First-principles data

When an inhibitor layer of butanoic acid (bound by nPrCOOH → C4H7O2* + ½ H2) on clean (111) surface of copper (1.48 nm² supercell) is calculated with optB88-vdW//r2SCAN+rVV10 (remark: r2SCAN+rVV10 missed its lab check on layers' densities and losses), the reaction energy per molecule for raising the grafting density from 0 to 0.7 nm⁻² is -0.78 eV, the reaction energy per molecule for raising the grafting density from 0.7 to 1.3 nm⁻² is -0.89 eV, the reaction energy per molecule for raising the grafting density from 1.3 to 2 nm⁻² is -0.86 eV, the reaction energy per molecule for raising the grafting density from 2 to 2.7 nm⁻² is -1.02 eV, the reaction energy per molecule for raising the grafting density from 2.7 to 3.4 nm⁻² is -1.01 eV and the reaction energy per molecule for raising the grafting density from 3.4 to 4 nm⁻² is -0.96 eV.
We ran optB88-vdW on rev-vdW-DF2 geometries on an ordered monolayer of the phosphonic acid C6H7O3P (R-PO(OH)2 → RPO3* + H2, R = phenyl) on pristine (110) facet of W (remark: not checked against measurements; a small difference, which magnifies errors) and found that its ΔE per added molecule (3.54 → 4.04 molecules/nm², ΔE < 0 favorable) is -5.0 eV and its ΔE per added molecule (4.04 → 4.72 molecules/nm², ΔE < 0 favorable) is -4.1 eV.
We ran ωB97M-V//r2SCAN+rVV10 on an inhibitor layer of hexafluoroacetylacetone (enol) (bound by Hhfac + OH* → C5HO2F6* + H2O) on amorphous Al2O3 with 7.2 OH per 100 Å² of surface (1.11 nm² supercell) (remark: r2SCAN+rVV10 missed its lab check on layers' densities and losses; one patch of a glass that a learned potential made; the slab has a lower form) and found that its reaction energy per molecule for raising the grafting density from 0 to 0.9 nm⁻² is -0.99 eV, its reaction energy per molecule for raising the grafting density from 0.9 to 1.8 nm⁻² is -1.00 eV, its reaction energy per molecule for raising the grafting density from 1.8 to 2.7 nm⁻² is 0.03 eV and its reaction energy per molecule for raising the grafting density from 2.7 to 3.6 nm⁻² is 1.06 eV.